Computed values

Mg2TaN3 (C2/m), (010) surface, 9.2 Å film / WC (remark: doubtful: it includes the strain energy of another functional's geometry) / surface energy γ: 3.13 J/m2
ZnPd₂Y₃(101̄0) slab (P3̄m1, trigonal), 8.5 Å thick layer / r2SCAN / surface energy γ: 1.17 J/m2
L10 IrV(101) slab (P4/mmm, tetragonal), 4.4 Å thick layer / HSE06 (remark: doubtful: it includes the strain energy of another functional's geometry) / surface energy γ: 2.53 J/m2
Al2O3 (P21/c), (001) surface, 7.5 Å film / rigid-ion Morse (force field) / surface energy γ: 2.12 J/m2; vs observed: Al2O3 (phase not stated): mean surface energy = 0.905 J/m² (polycrystal)
Bi₂O₂S(100) slab (Pnnm, orthorhombic), 3.8 Å thick layer / r2SCAN / surface energy γ: 0.39 J/m2
Nb₅C₂(110) slab (C2/c, monoclinic), 10.0 Å thick layer / r²SCAN+SOC (remark: doubtful: it includes the strain energy of another functional's geometry) / surface energy γ: 2.81 J/m2
Sc3Ru2Al (P4/mmm), (101) surface, 12.3 Å film / PET-MAD-S 1.6 (machine-learned potential) / surface energy γ: 2.17 J/m2
AuTi₄C₂Sb(112̄0) slab (P6̄m2, hexagonal), 6.2 Å thick layer / PBEsol / surface energy γ: 2.03 J/m2
Zn₂AgPd(110) slab (P4/mmm, tetragonal), 4.0 Å thick layer / PET-MAD-S 1.6 (machine-learned potential) / surface energy γ: 1.14 J/m2
ZrBaP₂(112̄0) slab (R3̄m, rhombohedral), 5.9 Å thick layer / HSE06 (remark: doubtful: it includes the strain energy of another functional's geometry) / surface energy γ: 0.99 J/m2
AlPtSc(001) slab (Pnma, orthorhombic), 7.5 Å thick layer / optPBE-vdW (remark: doubtful: it includes the strain energy of another functional's geometry) / surface energy γ: 1.65 J/m2
SrPtZn (P-6m2), (11-20) surface, 4.3 Å film / MACE-MPA-0 (machine-learned potential) / surface energy γ: 0.71 J/m2